Simulation summary

| Formula | Space group | Case | Functional | Surface formation energy [J/m²] |
|---|---|---|---|---|
| LiCd$_{2}$InSe$_{4}$ | Pmn2$_{1}$ | (110) surface | r2SCAN meta-GGA | 0.32 |
| Sc3MgIn | I4mm | (110) surface | r2SCAN+rVV10 | 1.27 |